Computed values

Compound, Space group, Method, Average electron effective mass [m_0]
Ba₂SiP₄, "I4̄2d, tetragonal", r2SCAN+rVV10, 0.82
matlockite-type BiOI, -, r2SCAN+rVV10, 0.31